Crystal & Symmetry & Method & Remark & E_form [eV per atom] \\
\hline
Zn2HfO4 & Imma & DFT (r2SCAN) & - & -2.47 \\
BaSrGe & F-43m & hybrid DFT (HSE06) & - & -0.54 \\
Ti2TaGe2Si4 & C222 & DFT-PBEsol & - & -0.57 \\
NbNi3Si4 & R3 & optB88-vdW & doubtful: it includes the strain energy of another functional's geometry & -0.24 \\
In4B2As3Sb3 & P3m1 & rev-vdW-DF2 & - & 0.36 \\
CdIn2GeSbAs3 & Cm & WC & doubtful: it includes the strain energy of another functional's geometry & -0.08 \\
InGa2NAs2 & Imm2 & DFT (LDA) & doubtful: it includes the strain energy of another functional's geometry & -0.14 \\
TiCuRhGa & F-43m & DFT (r2SCAN) & - & -0.56 \\
Cd2PbS2Te & P3m1 & DFT (LDA) & - & -0.42 \\
NbWSiC3 & P3m1 & PET-OMat-S (machine-learned potential) & - & 0.25 \\
Cu2CdIn2Se3S2 & Cm & vdW-DF2 & - & -0.54 \\
SrCa2As2 & P-3m1 & DFT (LDA) & - & -1.21 \\
BaSrSi4 & F-43m & MS-PBEl & - & -0.10 \\
PdAlTe4 & C2/m & r2SCAN+SOC & doubtful: it includes the strain energy of another functional's geometry & -0.33 \\
Fe3InSn2 & P6/mmm & DFT (r2SCAN) & not the ground state; doubtful & 0.05 \\
Au2CdSiTe4 & I-42m & LAK & doubtful: it includes the strain energy of another functional's geometry & -0.18 \\
In3BP2As2 & Amm2 & DFT (r2SCAN) & - & -0.07 \\
Al2In2PAsSb2 & Fmm2 & PBEsol+D3(BJ) & doubtful: it includes the strain energy of another functional's geometry & -0.10 \\
Mg6AuZn & I4/mmm & hybrid DFT (HSE06) & doubtful: it includes the strain energy of another functional's geometry & -0.16 \\
IrBiP & P2_1/c & PET-OMat-S (machine-learned potential) & - & -0.37 \\
Ti2TaMo3 & Cmmm & PET-OMAD-S (machine-learned potential) & - & -0.09 \\
CuZr2N & R3m & optB86b-vdW & doubtful: it includes the strain energy of another functional's geometry & -0.94 \\
Co4Ni & I4/m & hybrid DFT (HSE06) & doubtful: the cell isn't fully relaxed & -0.14 \\
PdPt2Bi2 & R-3m & DFT-PBEsol & - & -0.21 \\
CaLaTi2O6 & R32 & DFT (r2SCAN) & - & -3.50 \\
K3NbSe4 & I-43m & DFT (LDA) & doubtful: it includes the strain energy of another functional's geometry & -1.07 \\
V3C2 & R-3c & BLYP & - & -0.55 \\
Ca2PtB & R3m & RPA@r2SCAN & - & -0.38 \\
Ca4TaNbP6 & C2 & hybrid DFT (HSE06) & doubtful: it includes the strain energy of another functional's geometry & -0.92 \\
CdTiBr6 & R-3 & SevenNet-l3i5 (machine-learned potential) & - & -1.09 \\
NbW & Fd-3m & PET-OMat-S (machine-learned potential) & - & -0.04 \\
LaNiSi & I4_1md & DFT (LDA) & - & -0.73 \\